First-principles data

1. A-La2O3, O vacancy adjacent to Zr on the La site, charge -2, spin 3/2, on the O site with 4 La at a mean 2.39 Å, about C3v symmetry, nucleus: O with 4 La at 2.34 to 2.49 Å, 5.9 Å from the atom with the most spin: DD-PBE0 on HSE06 geometries Fermi contact hyperfine coupling a_iso of ¹⁷O -2.20 MHz, anisotropic ¹⁷O hyperfine coupling constant b (A∥ = a + 2b) -0.23 MHz, ¹⁷O quadrupole coupling constant -0.68 MHz, integrated spin magnetization in the atom's Voronoi volume 0.006 electrons
2. HfZrO4 (hafnium zirconium oxide) in Pc, #7, Ta on the Hf site adjacent to La on the Hf site, polar orthorhombic phase, Hf and Zr in alternate (001) planes, charge +1, spin 1/2, about C1 symmetry, nucleus: O with 1 O at 2.08 Å, 1 Hf at 2.10 Å, 1 Zr at 2.10 Å and 1 La at 2.32 Å, with the most spin: r²SCAN on HSE06 geometries (remark: a lower, rearranged state exists; in a test radical the isotropic part was over 25% off the all-electron value) Fermi contact hyperfine coupling a_iso of ¹⁷O -81.9 MHz, anisotropic ¹⁷O hyperfine coupling constant b (A∥ = a + 2b) -80.4 MHz
3. monoclinic HfO2 in P21/c, Ba on Hf's site next to W on Hf's site, charge -1, spin 1/2, about C1 symmetry, nucleus: O with 1 W at 1.92 Å and 2 Hf at 2.09 to 2.19 Å, 1.92 Å from the atom with the most spin: DD-PBE0 on HSE06 geometries Fermi contact hyperfine coupling a_iso of ¹⁷O -3.28 MHz, anisotropic ¹⁷O hyperfine coupling constant b (A∥ = a + 2b) -9.47 MHz, ¹⁷O quadrupole coupling constant -2.11 MHz, integrated spin magnetization in the atom's Voronoi volume 0.064 electrons
4. baddeleyite (ZrO2), Ga on the Zr site, charge +1, spin 1, about C1 symmetry, nucleus: O with 1 Ga at 1.89 Å and 2 Zr at 2.14 to 2.15 Å, 2.62 Å from the atom with the most spin: DD-PBE0 on HSE06 geometries (remark: a lower, rearranged state exists) Fermi contact hyperfine coupling a_iso of ¹⁷O -6.60 MHz, anisotropic ¹⁷O hyperfine coupling constant b (A∥ = a + 2b) 3.77 MHz, ¹⁷O quadrupole coupling constant -3.45 MHz, integrated spin magnetization in the atom's Voronoi volume 0.082 electrons